Calculated properties

formula	case	method	remark	length of the new H-Co bond in the product [Å]
w-CoO(0001) with a bridging OH density of 5.7 × 10¹⁴ cm⁻² (Co native oxide model)	reaction C6H6N* + H2 → aniline + H* at a full inhibitor layer of aniline (bound by aniline + OH* → C6H6N* + H2O; 3.6 per nm²), 1.40 nm² surface unit cell	r2SCAN+rVV10	the reference surface relaxed to a lower form; the surface rearranged as it relaxed	1.78